First-principles data

Calculations on the reaction Pt(CH2CHCH2)2* → Pt(CH2CHCH2)* + CH2CHCH2* on Si-terminated PtSi(011) (axes b < a < c) precovered with 3.8 CH3 per nm² (1.58 nm² cell) with RPBE//rev-vdW-DF2 (remark: the layer rearranges into a higher form than its reference, and a lower one may exist; only an estimate, as no saddle converged) yield an activation barrier from the adsorbed reactant of 0.32 eV, an energy of the transition state relative to the gas-phase reactant of 0.03 eV and an energy of the transition state less that on the clean surface, both relative to the gas of 2.04 eV.
With HSE06 hybrid DFT, we obtain for an O vacancy plus H close to the interface between SiO2 and a polar face of GaN (1.2 Å into the amorphous SiO2 from interface 1, the Ga face, (0001), of GaN against SiO2) (remark: one site in one model; the passivant doesn't stay bonded at the defect; includes a wider rearrangement of the stack; not checked against measurements) a binding energy (positive if bound) relative to interstitial H 3.9 Å into the amorphous SiO2 (Fermi level at the VBM of GaN) of -1.04 eV and a binding energy (positive if bound) relative to interstitial H 3.9 Å into the amorphous SiO2 (Fermi level at mid-gap of GaN) of -1.04 eV.
With r2SCAN ΔSCF on r2SCAN+rVV10 geometries, we obtain for an N atom (in N2, which has no bond to the surface; bonded to N; one of 2 alike) of reacted N2O (split into N2 (with no bond to the surface) and O (on Si)) on Si0.5Ge0.5(100)-(2×1) slab whose dimer atoms each carry one Cl (coverage 0.82 per nm²) (remark: one random arrangement of the alloy; other products may be lower; less sure, as electrons probably drifted into a level that the hole pulls down; a charge-transfer final state, so the main line may lie higher) a core-level N 1s binding energy (from the vacuum level of the adsorbate-free surface, calibrated to one measured line) of 406.82 eV.
Calculations on a C atom (bonded to 3 H and In; C-In 2.19 Å) of intact adsorbed InMe3 on amorphous HfO2 with 6.7 F per nm² (coverage 0.84 per nm²) with r2SCAN ΔSCF on r2SCAN+rVV10 geometries (remark: not checked against measurements; one small patch, and a learned potential made the glass; the surface is metastable, as it has a lower form) yield a core-level C 1s binding-energy shift (relative to C bonded to 3 H and In in gaseous InMe3) of -0.18 eV, an initial-state part of the C 1s shift (relative to C bonded to 3 H and In in gaseous InMe3) of 1.03 eV and a final-state (screening) part of the C 1s shift (relative to C bonded to 3 H and In in gaseous InMe3) of -1.21 eV.